First-principles data

With HSE06, we obtain for a La substitutional on Ba (La(Ba)) in BaEu2NiO5 (barium europium nickel oxide) [Immm] (1 in 4) (remark: doubtful) a total spin moment m_s of the cell of 57 μ_B. Calculations on a Bi substitutional on Te (Bi(Te)) (next to 4 Hg) in Hg4Se3Te3Zn2 [Pm] (1 in 6) with LDA (remark: doubtful: the moment doesn't fit the electron count, so bands are partly filled on this k-mesh) yield a total spin moment m_s of the cell of 0.567 μ_B and a largest on-site spin moment of 0.143 μ_B. Calculations on neutral He in an interstitial position (He(i)) in FeIK2O6 [Fm-3m] (40-atom cell) with PBEsol+SOC (remark: not the ground state) yield a total spin moment m_s of the cell of 19.98 μ_B, a largest on-site spin moment of 3.890 μ_B and a magnitude of the largest atomic orbital magnetic moment of 0.024 μ_B. With MS2, we obtain for Ni substituting for Rh in InRhF6 [R-3] (1 in 4) (remark: doubtful) a total spin moment m_s of the cell of 3 μ_B. With r2SCAN+rVV10, we obtain for a Sb substitutional on Se (Sb(Se)) (site 2 of 3) in monoclinic diarsenic triselenide (1 in 24) a total spin moment m_s of the cell of 1 μ_B and a largest on-site spin moment of 0.337 μ_B. Calculations on a neutral Si vacancy defect (Vac(Si)) in thenardite-type cadmium orthosilicate (28-atom cell) with rMS-RPBEl yield a total spin moment m_s of the cell of 4 μ_B and a largest on-site spin moment of 0.766 μ_B. Calculations on a Mn substitutional on Al (Mn(Al)) (site 2 of 3) in Ga4Al3N7 (gallium aluminum nitride) [Cm] (11.1% Mn) with r2SCAN+rVV10 yield a total spin moment m_s of the cell of 4 μ_B and a largest on-site spin moment of 3.318 μ_B. With r2SCAN, we obtain for a neutral N vacancy defect (Vac(N)) (4-fold site) in Al3NP2 [P3m1] (36-atom cell) a total spin moment m_s of the cell of 1.001 μ_B and a largest on-site spin moment of 0.054 μ_B. Calculations on a Nb substitutional on Pb (Nb(Pb)) (site 1 of 2) in trilead tetraoxide [Pbam] (1 in 12) with r2SCAN+rVV10 (remark: doubtful) yield a total spin moment m_s of the cell of 0.500 μ_B and a largest on-site spin moment of 0.106 μ_B. With r2SCAN, we obtain for a Nb substitutional on Os (Nb(Os)) in Br3ClOs [Cc] (1 in 6) a total spin moment m_s of the cell of 9 μ_B and a largest on-site spin moment of 1.213 μ_B. With r2SCAN+rVV10, we obtain for Cu substituting for Hg in HgCN2 [P21/c] (1 in 8) a total spin moment m_s of the cell of 1 μ_B and a largest on-site spin moment of 0.568 μ_B. Calculations on a Hg substitutional on Ga (Hg(Ga)) (site 2 of 2) in Al3BGa2N6 [R3] (1 in 8) with MS2 yield a total spin moment m_s of the cell of 1 μ_B and a largest on-site spin moment of 0.158 μ_B.